a-InGaZnO (In:Ga:Zn = 2:1:3), nearest metal to an H on metal at interstitial H (charge -1) by LAK ΔSCF on r2SCAN geometries (remark: not checked against measurements; a learned potential made the glass; without the cell's charged background, about 0.2 eV higher per unit of positive charge; some sites include a lasting rearrangement of the glass; most sites probably have a lower form) → core-level In 3d binding-energy shift (relative to its element's mean in the defect-free film, mean over the 3 sites where it's bonded to 4 O and 1 H) -0.15 eV, core-level In 3d binding-energy shift (relative to its element's mean in the defect-free film, mean over the 3 sites where it's bonded to 5 O and 1 H) -0.18 eV
amorphous In2O3, In atom (neighbours O at 2.13, 2.16, 2.16, 2.21 and 2.22 Å; H at 1.89 Å; nearest metal In at 3.01 Å; 1.89 Å from the defect) at two interstitial H from a split H2 (charge 0; as one H on metal and a hydroxyl; the metals nearest to either H are In at 1.9 Å, In at 2.1 Å, In at 2.6 Å, In at 2.6 Å and In at 3.1 Å) by r2SCAN ΔSCF (remark: not checked against measurements; a learned potential made the glass; includes a lasting rearrangement of the glass) → core-level In 3d binding-energy shift (relative to its element's mean in the defect-free film) -0.25 eV
a-InGaZnO (In:Ga:Zn = 3:1:1), In atom (with a share of the trapped electrons; neighbours O at 2.05, 2.14, 2.26 and 2.26 Å; nearest metal In at 3.01 Å; 1.89 Å from the defect) at an O vacancy (charge 0; the missing O was bonded to 3 In; nearest metals In at 1.7 Å, In at 1.9 Å, In at 2.0 Å, In at 3.6 Å and Zn at 3.7 Å) by HSE06 ΔSCF on r2SCAN geometries (remark: not checked against measurements; a learned potential made the glass) → core-level In 3d binding-energy shift (relative to its element's mean in the defect-free film) -0.05 eV
a-InZnO (In:Zn = 5:1), In atom (neighbours O at 2.13, 2.20, 2.23, 2.23, 2.28 and 2.39 Å; nearest metal Zn at 2.87 Å; 2.4 Å from the defect) at an O vacancy (charge +2; the missing O was bonded to 4 In; nearest metals In at 1.8 Å, In at 2.4 Å, In at 2.9 Å, In at 3.0 Å and Zn at 3.2 Å) by HSE06 ΔSCF on r2SCAN geometries (remark: not checked against measurements; a learned potential made the glass; without the cell's charged background, about 0.2 eV higher per unit of positive charge) → core-level In 3d binding-energy shift (relative to its element's mean in the defect-free film) 0.25 eV
a-InGaZnO (In:Ga:Zn = 10:1:1), In atom (with a share of the trapped electrons; neighbours O at 2.05, 2.23, 2.28, 2.41 and 2.53 Å; nearest metal In at 2.75 Å; 2.81 Å from the defect) at an O vacancy holding one H (charge -1; as H on metal; the missing O was bonded to 4 In; nearest metals In at 2.0 Å, In at 2.4 Å, Zn at 2.6 Å, In at 2.8 Å and In at 2.8 Å) by r2SCAN ΔSCF (remark: not checked against measurements; a learned potential made the glass; it may ionize in a larger cell; metals trap two of the electrons, and in HSE06 such forms are almost never as stable as charge +1; includes a lasting rearrangement of the glass; without the cell's charged background, about 0.2 eV higher per unit of positive charge) → core-level In 3d binding-energy shift (relative to its element's mean in the defect-free film) -0.19 eV
a-InGaO (In:Ga = 1:5), In atom (neighbours O at 2.15, 2.16, 2.16 and 2.23 Å; H at 1.68 Å; nearest metal Ga at 2.87 Å; 1.68 Å from the defect) at an O vacancy holding one H (charge -1; as H on metal; the missing O was bonded to 1 In and 2 Ga; nearest metals Ga at 1.4 Å, Ga at 1.6 Å, In at 2.4 Å, Ga at 2.9 Å and Ga at 3.4 Å) by HSE06 ΔSCF on r2SCAN geometries (remark: not checked against measurements; a learned potential made the glass; metals trap two of the electrons, and in HSE06 such forms are almost never as stable as charge +1; without the cell's charged background, about 0.2 eV higher per unit of positive charge) → core-level In 3d binding-energy shift (relative to its element's mean in the defect-free film) -0.41 eV
a-InGaZnO (In:Ga:Zn = 5:1:6), In atom (with a share of the trapped electrons; neighbours O at 2.08, 2.16 and 2.19 Å; H at 2.24 Å; nearest metal Zn at 2.56 Å; 1.97 Å from the defect) at an O vacancy with one H 3.7 Å away (charge -1; as H on metal; the missing O was bonded to 2 In and 2 Zn; the metals nearest to the vacant site are Zn at 1.8 Å, In at 2.0 Å, Zn at 2.3 Å, In at 2.7 Å and In at 3.4 Å) by r2SCAN ΔSCF (remark: not checked against measurements; a learned potential made the glass; it may ionize in a larger cell; metals trap two of the electrons, and in HSE06 such forms are almost never as stable as charge +1; without the cell's charged background, about 0.2 eV higher per unit of positive charge) → core-level In 3d binding-energy shift (relative to its element's mean in the defect-free film) -0.71 eV
a-InGaO (In:Ga = 2:1), In atom (neighbours O at 2.06, 2.07, 2.29 and 2.39 Å; H at 1.72 Å; nearest metal In at 3.17 Å; 1.72 Å from the defect) at an O vacancy holding two H (charge 0; as two H on metals; the missing O was bonded to 2 In and 1 Ga; nearest metals Ga at 1.9 Å, In at 2.0 Å, In at 2.1 Å, In at 3.4 Å and In at 3.8 Å) by LAK ΔSCF on r2SCAN geometries (remark: not checked against measurements; a learned potential made the glass; the structure isn't a minimum in HSE06; includes a lasting rearrangement of the glass) → core-level In 3d binding-energy shift (relative to its element's mean in the defect-free film) -0.20 eV
amorphous In-Ga oxide (In:Ga = 3:1), In atom (with a share of the trapped electrons; neighbours O at 2.13, 2.17, 2.18 and 2.25 Å; nearest metal In at 3.07 Å; 1.74 Å from the defect) at an O vacancy (charge 0; the missing O was bonded to 4 In; nearest metals In at 1.7 Å, In at 2.2 Å, In at 2.4 Å, In at 2.8 Å and In at 3.3 Å) by r2SCAN ΔSCF (remark: not checked against measurements; a learned potential made the glass; it may ionize in a larger cell) → core-level In 3d binding-energy shift (relative to its element's mean in the defect-free film) -0.49 eV
a-InGaZnO (In:Ga:Zn = 2:3:1), In atom (with a share of the trapped electrons; neighbours O at 2.11, 2.12 and 2.12 Å; nearest metal In at 2.70 Å; 3.25 Å from the defect) at interstitial H (charge -1; as a hydroxyl; nearest metals Ga at 2.4 Å, Ga at 2.5 Å, In at 2.6 Å, Ga at 2.8 Å and In at 3.2 Å) by r2SCAN ΔSCF (remark: not checked against measurements; a learned potential made the glass; the structure isn't a minimum in HSE06; metals trap two of the electrons, and in HSE06 such forms are almost never as stable as charge +1; without the cell's charged background, about 0.2 eV higher per unit of positive charge) → core-level In 3d binding-energy shift (relative to its element's mean in the defect-free film) -0.29 eV
amorphous Al2O3 on amorphous InGaZnO4, In atom (bonded to 6 O at 2.08 to 2.41 Å; 2.8 Å from the defect's centre; 0.7 Å into the amorphous InGaZnO4 from the interface) at an O vacancy with added N (charge +5; 1.9 Å into the amorphous InGaZnO4 from the interface) in a stack by HSE06 ΔSCF (remark: atoms' shifts narrowly missed their lab check; one small model of the interface; includes a wider rearrangement of the stack; an unsure alignment; atoms move off their sites; the passivant doesn't stay bonded at the defect) → core-level In 3d binding-energy shift (relative to the same atom without the defect) 1.30 eV
a-InZnO (In:Zn = 1:1), In atom (neighbours O at 2.07, 2.11, 2.17 and 2.22 Å; H at 1.88 Å; nearest metal Zn at 3.01 Å; 1.88 Å from the defect) at interstitial H (charge -1; as H on metal; nearest metals In at 1.9 Å, Zn at 2.0 Å, In at 2.2 Å, In at 3.0 Å and In at 3.4 Å) by LAK ΔSCF on r2SCAN geometries (remark: not checked against measurements; a learned potential made the glass; usually not the lowest form at this charge; includes a lasting rearrangement of the glass; without the cell's charged background, about 0.2 eV higher per unit of positive charge) → core-level In 3d binding-energy shift (relative to its element's mean in the defect-free film) -0.01 eV
amorphous In-Ga-Zn oxide (In:Ga:Zn = 2:1:1), In atom (neighbours O at 2.15, 2.15, 2.18, 2.25 and 2.39 Å; H at 1.84 Å; nearest metal Zn at 3.22 Å; 1.84 Å from the defect) at interstitial H (charge -1; as H on metal; nearest metals In at 1.8 Å, Ga at 1.9 Å, Ga at 2.7 Å, Ga at 3.2 Å and In at 3.2 Å) by HSE06 ΔSCF on r2SCAN geometries (remark: not checked against measurements; a learned potential made the glass; the structure isn't a minimum in HSE06; usually not the lowest form at this charge; includes a lasting rearrangement of the glass; without the cell's charged background, about 0.2 eV higher per unit of positive charge) → core-level In 3d binding-energy shift (relative to its element's mean in the defect-free film) -0.01 eV
a-InZnO (In:Zn = 1:2), In atom (with a share of the trapped electrons; neighbours O at 2.11, 2.21, 2.29 and 2.35 Å; nearest metal Zn at 2.64 Å; 1.54 Å from the defect) at an O vacancy (charge 0; the missing O was bonded to 2 In and 2 Zn; nearest metals In at 1.5 Å, Zn at 1.9 Å, Zn at 2.4 Å, In at 2.5 Å and Zn at 2.9 Å) by LAK ΔSCF on r2SCAN geometries (remark: not checked against measurements; a learned potential made the glass; includes a lasting rearrangement of the glass) → core-level In 3d binding-energy shift (relative to its element's mean in the defect-free film) -0.31 eV
amorphous In-Ga-Zn oxide (In:Ga:Zn = 2:1:2), In atom (with a share of the trapped electrons; neighbours O at 2.16, 2.25, 2.28 and 2.31 Å; nearest metal Zn at 3.08 Å; 3.91 Å from the defect) at interstitial H (charge -1; as a hydroxyl; nearest metals In at 2.6 Å, In at 2.7 Å, Ga at 2.7 Å, In at 2.8 Å and In at 3.0 Å) by HSE06 ΔSCF on r2SCAN geometries (remark: not checked against measurements; a learned potential made the glass; it may ionize in a larger cell; metals trap two of the electrons, and in HSE06 such forms are almost never as stable as charge +1; includes a lasting rearrangement of the glass; without the cell's charged background, about 0.2 eV higher per unit of positive charge) → core-level In 3d binding-energy shift (relative to its element's mean in the defect-free film) -0.89 eV
a-InGaZnO (In:Ga:Zn = 3:2:1), In atom (with a share of the trapped electrons; neighbours O at 2.10, 2.28 and 2.33 Å; H at 1.86 Å; nearest metal Ga at 2.60 Å; 1.84 Å from the defect) at an O vacancy with one H 2.3 Å away (charge -1; as H on metal; the missing O was bonded to 2 In and 2 Ga; the metals nearest to the vacant site are In at 1.8 Å, Ga at 2.2 Å, In at 2.4 Å, Ga at 2.4 Å and In at 2.8 Å) by LAK ΔSCF on r2SCAN geometries (remark: not checked against measurements; a learned potential made the glass; metals trap two of the electrons, and in HSE06 such forms are almost never as stable as charge +1; without the cell's charged background, about 0.2 eV higher per unit of positive charge) → core-level In 3d binding-energy shift (relative to its element's mean in the defect-free film) -0.36 eV
amorphous InGaZnO4, In atom (with a share of the trapped electrons; neighbours O at 2.16, 2.24, 2.25 and 2.54 Å; nearest metal In at 2.90 Å; 1.76 Å from the defect) at an O vacancy holding one H (charge -1; as H on metal; the missing O was bonded to 2 In and 1 Zn; nearest metals In at 1.8 Å, In at 1.9 Å, Zn at 2.2 Å, Ga at 2.8 Å and Ga at 3.0 Å) by LAK ΔSCF on r2SCAN geometries (remark: not checked against measurements; a learned potential made the glass; the structure isn't a minimum in HSE06; it may ionize in a larger cell; metals trap two of the electrons, and in HSE06 such forms are almost never as stable as charge +1; without the cell's charged background, about 0.2 eV higher per unit of positive charge) → core-level In 3d binding-energy shift (relative to its element's mean in the defect-free film) -0.30 eV
amorphous SiO2 on amorphous InGaZnO4, In atom (bonded to 5 O at 1.97 to 2.34 Å; 3.1 Å from the defect's centre; 0.4 Å into the amorphous SiO2 from the interface) at an O vacancy with added H and F (charge +2; 0.3 Å into the amorphous InGaZnO4 from the interface) in a stack by PBEsol ΔSCF on HSE06 geometries (remark: atoms' shifts narrowly missed their lab check; one small model of the interface; includes a wider rearrangement of the stack; includes this model's interface dipole) → core-level In 3d binding-energy shift (relative to the mean line inside the amorphous InGaZnO4 without the defect) 0.79 eV, initial-state part of the In 3d shift (relative to the mean line inside the amorphous InGaZnO4 without the defect) 0.53 eV, final-state (screening) part of the In 3d shift (relative to the mean line inside the amorphous InGaZnO4 without the defect) 0.26 eV
a-InGaZnO (In:Ga:Zn = 1:4:1), In atom (with a share of the trapped electrons; neighbours O at 2.11, 2.30, 2.44 and 2.55 Å; nearest metal Ga at 2.75 Å; 3.47 Å from the defect) at interstitial H (charge -1; as a hydroxyl; nearest metals Ga at 2.5 Å, Zn at 2.7 Å, In at 2.7 Å, Ga at 3.0 Å and In at 3.0 Å) by HSE06 ΔSCF on r2SCAN geometries (remark: not checked against measurements; a learned potential made the glass; it may ionize in a larger cell; metals trap two of the electrons, and in HSE06 such forms are almost never as stable as charge +1; includes a lasting rearrangement of the glass; without the cell's charged background, about 0.2 eV higher per unit of positive charge) → core-level In 3d binding-energy shift (relative to its element's mean in the defect-free film) -0.83 eV
amorphous Al2O3 on amorphous In3GaZn2O8, In atom (bonded to 1 H at 2.05 Å and 5 O at 2.09 to 2.30 Å; bonded to the added H; 1.1 Å into the amorphous In3GaZn2O8 from the interface) at an O vacancy with added H (charge +1; 0.8 Å into the amorphous In3GaZn2O8 from the interface) in a stack by r2SCAN ΔSCF on HSE06 geometries (remark: atoms' shifts narrowly missed their lab check; one small model of the interface) → core-level In 3d binding-energy shift (relative to the same atom without the defect) 0.49 eV
a-InGaO (In:Ga = 1:2), In atom (with a share of the trapped electrons; neighbours O at 2.12, 2.14 and 2.16 Å; nearest metal Ga at 2.74 Å; 1.78 Å from the defect) at an O vacancy (charge 0; the missing O was bonded to 2 In and 1 Ga; nearest metals In at 1.8 Å, Ga at 1.8 Å, In at 2.5 Å, Ga at 3.6 Å and Ga at 3.6 Å) by r2SCAN ΔSCF (remark: not checked against measurements; a learned potential made the glass) → core-level In 3d binding-energy shift (relative to its element's mean in the defect-free film) 0.03 eV
a-InGaZnO (In:Ga:Zn = 1:3:2), In atom (with a share of the trapped electrons; neighbours O at 2.19, 2.26, 2.28, 2.33 and 2.39 Å; nearest metal Zn at 2.76 Å; 1.8 Å from the defect) at an O vacancy (charge 0; the missing O was bonded to 1 In and 2 Zn; nearest metals Zn at 1.8 Å, In at 1.8 Å, Zn at 1.8 Å, In at 3.4 Å and In at 3.4 Å) by r2SCAN ΔSCF (remark: not checked against measurements; a learned potential made the glass) → core-level In 3d binding-energy shift (relative to its element's mean in the defect-free film) -0.35 eV
a-InZnO (In:Zn = 1:3), In atom (with a share of the trapped electrons; neighbours O at 2.20, 2.28, 2.29, 2.30 and 2.47 Å; nearest metal Zn at 2.68 Å; 2.16 Å from the defect) at an O vacancy holding one H (charge -1; as H on metal; the missing O was bonded to 1 In and 3 Zn; nearest metals Zn at 1.9 Å, Zn at 2.0 Å, Zn at 2.1 Å, In at 2.2 Å and Zn at 3.1 Å) by r2SCAN ΔSCF (remark: not checked against measurements; a learned potential made the glass; it may ionize in a larger cell; metals trap two of the electrons, and in HSE06 such forms are almost never as stable as charge +1; without the cell's charged background, about 0.2 eV higher per unit of positive charge) → core-level In 3d binding-energy shift (relative to its element's mean in the defect-free film) -0.65 eV
a-InGaZnO (In:Ga:Zn = 4:1:1), In atom (with a share of the trapped electrons; neighbours O at 2.12, 2.32, 2.41, 2.41, 2.53 and 2.64 Å; nearest metal In at 2.87 Å; 2.83 Å from the defect) at interstitial H (charge -1; as a hydroxyl; nearest metals In at 2.5 Å, In at 2.5 Å, Zn at 2.5 Å, In at 2.8 Å and In at 3.0 Å) by HSE06 ΔSCF on r2SCAN geometries (remark: not checked against measurements; a learned potential made the glass; metals trap two of the electrons, and in HSE06 such forms are almost never as stable as charge +1; includes a lasting rearrangement of the glass; without the cell's charged background, about 0.2 eV higher per unit of positive charge) → core-level In 3d binding-energy shift (relative to its element's mean in the defect-free film) 0.03 eV